SiO2 on Si(001) (model 2), Si atom (bonded to 2 O at 1.61 to 1.63 Å and 2 Si at 2.40 to 2.45 Å; 1.7 Å from the defect's centre; 1.3 Å into the Si from the interface) at a regular Si-Si bond with added S (charge 0; 1.6 Å into the Si from the interface) in a stack by r2SCAN ΔSCF on HSE06 geometries (remark: atoms' shifts narrowly missed their lab check; one small model of the interface; the passivant doesn't stay bonded at the defect; the named bond stays whole, and another breaks; the frozen core made Si's shifts 12% too large in test molecules) => Si 2p BE shift (zero at the mean line inside defect-free Si) 1.72 eV
Si-I, (As_Si + Zn_Si) complex, charge -1, atom: Si with 1 Zn at 2.34 Å and 3 Si at 2.34 Å, 2.3 Å from the defect by PBEsol ΔSCF on r2SCAN geometries (remark: such values missed their lab check; one k-point can split like atoms by about 0.3 eV; the frozen core may make Si's shifts 10 to 20% too large) => Si 2p core-level shift relative to the perfect crystal -0.91 eV